First-principles data

Task: estimate the r²SCAN result for Al substituting for Ge in PtNi₃GeSi₃ [R3] (substitution level 1/4) (remark: doubtful: the average over energy may be far from the value at the Fermi level itself, and can even change the other way).
Answer: electronic density of states near the Fermi level (within about 0.4 eV) 0.350 states/eV per atom

Q: What does HSE06 give for Pd substituting for Au in La₃Au₂Ag₃ [P31m] (substitution level 1/6)?
A: The electronic density of states near the Fermi level (within about 0.4 eV) is 0.607 states/eV per atom.

Task: estimate the mBEEF result for a neutral Co antisite on the Sn site in MnCo₂Sn [P4/mmm] (32 atoms/cell).
Answer: electronic density of states near the Fermi level (within about 0.4 eV) 0.646 states/eV per atom, electron spin polarization in an energy window around EF -12.82 %, M_tot per cell 47.3 μB and maximum local spin moment 3.598 μB

Task: estimate the r²SCAN result for MnFe₅CoNi₅ [P4mm] (remark: doubtful: it relaxed to a cell whose proportions differ from the given one's by over 8%).
Answer: electronic density of states near the Fermi level (within about 0.4 eV) 0.677 states/eV per atom, electron spin polarization in an energy window around EF -55.79 % and maximum local spin moment 3.524 μB

Q: What does vdW-DF3-opt2 give for In substituting for Nb in NbS [P3m1] (substitution level 1/18)?
A: The electronic density of states near the Fermi level (within about 0.4 eV) is 0.649 states/eV per atom.

Q: What does PBEsol give for Zn substituting for Pt in Pt₆Pd₂B [Fm-3m] (substitution level 1/24)?
A: The electronic density of states near the Fermi level (within about 0.4 eV) is 1.120 states/eV per atom.

Task: estimate the PBEsol result for Al substituting for In in BaAg3In4 [P4/mmm] (6.25% Al).
Answer: electronic density of states near the Fermi level (within about 0.4 eV) 0.432 states/eV per atom

Q: What does AM05 give for In substituting for Ge (3-fold site) in Ca3Pt2Rh2Ge4 [C2/m] (1 in 12)?
A: The electronic density of states near the Fermi level (within about 0.4 eV) is 0.412 states/eV per atom.

Q: What does vdW-DF2 give for CrFeNi₁₄ [P4/mmm]?
A: The electronic density of states near the Fermi level (within about 0.4 eV) is 1.511 states/eV per atom, the electron spin polarization in an energy window around EF is -24.31 % and the maximum local spin moment is 2.760 μB.

Task: estimate the r²SCAN+SOC result for a neutral Si vacancy (site 1 of 3) in La2Pd3AlSi4 [P-4m2] (40-atom cell).
Answer: electronic density of states near the Fermi level (within about 0.4 eV) 0.358 states/eV per atom

Q: What does LDA give for YGa₃ [Pm-3m] (remark: doubtful)?
A: The electronic density of states near the Fermi level (within about 0.4 eV) is 0.355 states/eV per atom.

Q: What does MS-B86bl give for neutral H in an interstitial position in BaMg₄In₈ [C2/m] (26 atoms/cell)?
A: The electronic density of states near the Fermi level (within about 0.4 eV) is 0.378 states/eV per atom.

Q: What does MS0 give for Ca substituting for Y in Mg₄LaY [F-43m] (substitution level 1/8)?
A: The electronic density of states near the Fermi level (within about 0.4 eV) is 0.911 states/eV per atom.

Q: What does HSE06 give for GdPdCd [P-62m]?
A: The electronic density of states near the Fermi level (within about 0.4 eV) is 0.549 states/eV per atom, the electron spin polarization in an energy window around EF is 13.69 % and the maximum local spin moment is 7.223 μB.

Q: What does BEEF-vdW give for Sn substituting for Ga (site 3 of 3) in Y₄ZnGa₃ [Pmm2] (substitution level 1/12)?
A: The electronic density of states near the Fermi level (within about 0.4 eV) is 0.971 states/eV per atom.

Q: What does HSE06 give for Fe₃Co₂PtNi₆ [P3m1] (remark: doubtful: the cell isn't fully relaxed)?
A: The electronic density of states near the Fermi level (within about 0.4 eV) is 0.372 states/eV per atom, the electron spin polarization in an energy window around EF is -38.42 % and the maximum local spin moment is 3.416 μB.

Task: estimate the LDA result for Ti substituting for Y (site 2 of 2) in YSi3 [I4/mmm] (12.5% Ti).
Answer: electronic density of states near the Fermi level (within about 0.4 eV) 0.415 states/eV per atom

Task: estimate the LDA result for WV₃SeTe₇ [Cm].
Answer: electronic density of states near the Fermi level (within about 0.4 eV) 0.541 states/eV per atom, electron spin polarization in an energy window around EF -11.58 % and maximum local spin moment 0.781 μB

Task: estimate the HISS result for a neutral Mn monovacancy in HfMn₂Pt₉ [P4/mmm] (24 atoms/cell).
Answer: electronic density of states near the Fermi level (within about 0.4 eV) 0.476 states/eV per atom, electron spin polarization in an energy window around EF 2.93 %, M_tot per cell 17.29 μB and maximum local spin moment 4.489 μB

Q: What does mTASK give for a neutral Mg monovacancy in MgPtTe [F-43m] (24 atoms/cell)?
A: The electronic density of states near the Fermi level (within about 0.4 eV) is 0.152 states/eV per atom.

Q: What does HISS give for a neutral Ir-on-Cu antisite in Ir7Cu [Fm-3m] (32-atom cell)?
A: The electronic density of states near the Fermi level (within about 0.4 eV) is 0.569 states/eV per atom.

Task: estimate the HSE12s result for a neutral Pd monovacancy in ZrRhPdAu [Pmmm] (32 atoms/cell) (remark: doubtful: the average over energy may be far from the value at the Fermi level itself, and can even change the other way).
Answer: electronic density of states near the Fermi level (within about 0.4 eV) 0.302 states/eV per atom

Task: estimate the PBEsol result for Zr₂VFe₃ [R-3m].
Answer: electronic density of states near the Fermi level (within about 0.4 eV) 1.028 states/eV per atom, electron spin polarization in an energy window around EF -19.80 % and maximum local spin moment 0.868 μB

Task: estimate the r²SCAN+rVV10 result for Pt substituting for Au in AuCu5Zn2 [Pbam] (1 in 4).
Answer: electronic density of states near the Fermi level (within about 0.4 eV) 0.276 states/eV per atom